When Mn2CuAgSb2 in P-4m2, #115 is calculated with PBEsol, the lattice parameter along the a axis is 3.956 Å and the unit cell dimension c is 6.753 Å.

We ran LDA on Ti2LaKO6 in P4/mmm, #123 and found that its lattice parameter along the a axis is 3.849 Å and its unit cell dimension c is 7.742 Å.

We ran LDA on ordered InP0.5As0.5 in P-4m2, #115 and found that its lattice parameter along the a axis is 4.182 Å and its unit cell dimension c is 5.911 Å.

We ran PBE on substitutional Se on the S site (SeS) in ordered Mg0.25Cd0.75S in P-43m, #215 (1/16 substitution) and found that its lattice parameter along the a axis is 5.887 Å, its mean dopant-site bond length (CN = 4) is 2.638 Å and its per-atom volume change ΔV/V0 is 0.872 %.

We ran PBE+D3(BJ) on In2Te5 in Cmc21, #36 and found that its lattice parameter along the a axis is 4.308 Å, its lattice constant b is 16.24 Å and its unit cell dimension c is 13.28 Å.

We ran PBEsol on β-AlCuO2 and found that its lattice parameter along the a axis is 5.210 Å, its lattice constant b is 6.326 Å, its unit cell dimension c is 5.296 Å, its calculated density is 4.662 g/cm3, its average nearest-neighbor distance is 1.821 Å and its separation of the closest pair of atoms is 1.770 Å. Measurements on AlCuO2 (rhombohedral, R-3m) find a density of 5.104 g/cm³ (X-ray).

We ran r2SCAN on substitutional B on the Si site (BSi) (next to 1 Ge and 3 Si) in ordered Ge0.25Si0.75 in P2/m, #10 (1/24 substitution) and found that its lattice parameter along the a axis is 6.657 Å, its lattice constant b is 3.849 Å, its unit cell dimension c is 6.671 Å, its mean dopant-site bond length (CN = 4) is 2.097 Å and its per-atom volume change ΔV/V0 is -2.743 %.

When substitutional Si on the Sb site (SiSb) (next to 2 Al and 2 Ga) in Al2GaSb3 in Cm, #8 (1/15 substitution) is calculated with PBE, the lattice parameter along the a axis is 7.554 Å, the lattice constant b is 13.16 Å, the unit cell dimension c is 4.375 Å, the mean dopant-site bond length (CN = 4) is 2.463 Å and the per-atom volume change ΔV/V0 is -1.859 %.

We ran PBEsol on Ag6MgCl8 in Fm-3m, #225 and found that its lattice parameter along the a axis is 10.85 Å.

When substitutional Ga on the Si site (GaSi) (10-fold site) in NiCoSi4 in Pmmn, #59 (1/16 substitution) is calculated with PBEsol, the lattice parameter along the a axis is 3.789 Å, the lattice constant b is 5.359 Å, the unit cell dimension c is 7.549 Å, the mean dopant-site bond length (CN = 10) is 2.552 Å and the per-atom volume change ΔV/V0 is 1.017 %.

We ran PBE on substitutional Zn on the Li site (ZnLi) in NiLi6Cl8 in Fm-3m, #225 (Zn doping level: 8.33%) and found that its lattice parameter along the a axis is 10.29 Å, its mean dopant-site bond length (CN = 6) is 2.486 Å and its per-atom volume change ΔV/V0 is 0.377 %.

When ordered GaTe0.25Se0.5S0.25 in P3m1, #156 is calculated with PBE+D3(BJ), the lattice parameter along the a axis is 3.815 Å and the unit cell dimension c is 15.82 Å.